Computed values

HSE06 gives a freestanding sheet of Bi2NiF8 an electron affinity of 3.9 eV.
r²SCAN gives the (100) surface of HgAg2SiSe4 (I-42m, No. 121) (film thickness 14.6 Å) a specific surface energy of 0.4 J/m².
HSE12+SOC gives the (010) surface of laurionite-type SrHOI (film thickness 10.5 Å) (remark: doubtful: it includes the strain energy of another functional's geometry) a specific surface energy of 0.4 J/m².
HSE12s predicts that Ir3CrLa2P4 (P-4m2, No. 115) (remark: not the ground state) has a N(E) within ~0.4 eV of EF of 0.251 states/eV per atom, an electron spin polarization in an energy window around EF of -4.11 % and a largest atomic spin magnetic moment of 3.482 μB.
SCAN+rVV10 gives a freestanding sheet of vanadium diselenide (P-6m2, No. 187) (number of layers: 2) a largest atomic spin magnetic moment of 1.137 μB.
PBEsol gives a neutral silicon-on-nickel antisite defect (site 1 of 2) in Ni3CoSi8 (Fmmm, No. 69) (24-atom host supercell, chemical potentials taken from the elemental phases) a defect formation enthalpy ΔHf of 3.4 eV.
r²SCAN gives Zr6SiSb2 (P31m, No. 157) a lattice constant a of 7.562 Å and a c lattice constant of 3.951 Å.
HSE06 predicts that Al4GaIn3As8 (Pm, No. 6) has a lattice constant a of 8.252 Å, a lattice parameter b of 4.126 Å, a c lattice constant of 12.38 Å and a conventional unit cell angle β of 109.4 °.
r²SCAN predicts that a platinum substitutional on titanium in MoSi2-type PdTi2 (on 1 of 18 sublattice sites) has a lattice constant a of 3.108 Å, a c lattice constant of 9.900 Å, an average distance from the dopant site to its 14 nearest neighbors of 2.969 Å and a relative change in volume per atom of -0.139 %.
r2SCAN+D3(BJ) predicts that strontium zinc oxide (P3_121, No. 152) has an enthalpy of formation of -2.3 eV/atom.
HSE12s gives a neutral hydrogen-site vacancy in Li4HF3 (Pm-3m, No. 221) (32-atom host supercell) a calculated maximum gap around the Fermi energy of 4.100 eV, a calculated energy of the lowest unoccupied state relative to the highest occupied state of 2.204 eV, a total spin magnetic moment of the cell of 1 μB and a largest atomic spin magnetic moment of 0.017 μB.
PBEsol predicts that TiNb2Mo3 (P4/mmm) has a N(E) within ~0.4 eV of EF of 1.008 states/eV per atom.
r²SCAN gives the (101) surface of Rh4CrTi5 (P4/mmm, No. 123) (film thickness 11.7 Å) (remark: doubtful) a calculated bandgap energy of 0.0 eV.
PBEsol predicts that Pb2Ge8SeS3Te6 (Cm, No. 8) has an atomic volume of 25 Å³/atom.
PBEsol predicts that a vanadium substitutional on molybdenum in Al12Mo (Im-3, No. 204) (on 1 of 4 sublattice sites) (remark: doubtful) has a substitution energy of 0.5 eV.
r2SCAN+D3(BJ) gives neutral interstitial arsenic in arsenic (P-3m1, No. 164) (36-atom host supercell) a largest displacement magnitude among host-lattice atoms of 1.781 Å.
r2SCAN-L predicts that A15 IrNb3 has a N(E) within ~0.4 eV of EF of 0.747 states/eV per atom.
GAM predicts that the (11-20) surface of β-Nb2C (P-31m) (8.1 Å film) (remark: doubtful: it includes the strain energy of another functional's geometry) has a specific surface energy of 3.3 J/m².
PBEsol predicts that TiCu5In2 (P4/mmm) has a N(E) within ~0.4 eV of EF of 0.428 states/eV per atom.
LDA gives Ba2RuIrGa6 (Fm-3m) a N(E) within ~0.4 eV of EF of 0.365 states/eV per atom.
PBEsol gives the (110) surface of Pt3Co (P4/mmm, No. 123) (film thickness 5.8 Å) a magnetization M of 0.7 μ_B/atom.
r2SCAN+rVV10 gives a neutral nitrogen-site vacancy (2-fold site) in BaN3Cl (P2_1/m, No. 11) (30-atom host supercell) (remark: doubtful: the result may have an error that comes from the set-up or the analysis) a largest atomic spin magnetic moment of 0.177 μB.
HSE06+D3 predicts that TeO3 (C2/m) has a lattice constant a of 5.141 Å, a lattice parameter b of 8.902 Å, a c lattice constant of 5.147 Å, a calculated density of 5.244 g/cm^3, a ⟨dNN⟩ of 1.930 Å and a conventional unit cell angle β of 109.2 °. Experiment gives TeO3 (R-3c) a density of 5.07 g/cm³.
PBEsol predicts that a magnesium substitutional on lithium (site 3 of 3) in NbLi2O3 (C2/m, No. 12) (on 1 of 12 sublattice sites) (remark: doubtful) has a total spin magnetic moment of the cell of 0.471 μB and a largest atomic spin magnetic moment of 0.065 μB.
PBEsol gives the (11-20) surface of CaZnPH (P63mc) (7.9 Å film) a calculated smallest valence-to-conduction band gap at the same k-point of 1.406 eV.
PET-OMat-S (machine-learned potential) gives the (010) surface of Sn3PdPt2La2Ca (Amm2, No. 38) (film thickness 13.1 Å) a specific surface energy of 0.9 J/m².
rVV10 gives a freestanding sheet of SnCd2Br6 (C2/m, No. 12) (1 ML) an electron affinity of 4.1 eV.
HISS predicts that ordered Cd0.375Hg0.625Se (Pm, No. 6) has a calculated maximum gap around the Fermi energy of 0.755 eV and a calculated energy of the lowest unoccupied state relative to the highest occupied state of 0.755 eV.
r²SCAN gives NiRe2O8 (P-3m1) a largest atomic spin magnetic moment of 1.708 μB.
r2SCAN+rVV10 predicts that a platinum substitutional on palladium in InPdTi6 (Pm-3, No. 200) (on 1 of 4 sublattice sites) has a substitution energy of -1.4 eV.
optPBE-vdW gives the (101) surface of Ga4Co5Cr (P4/mmm, No. 123) (film thickness 8.3 Å) a magnetization M of 0.4 μ_B/atom.
MACE-MPA-0+D3(BJ) (machine-learned potential) predicts that lanthanum tantalate (C2/c, No. 15) has a shear modulus (VRH average) of 59.29 GPa, a VRH Young's modulus of 155.0 GPa, a ν (Hill average) of 0.307, an isotropic aggregate VP of 5.253 km/s, a polycrystalline shear wave velocity of 2.773 km/s and a ΘD (elastic) of 385.0 K.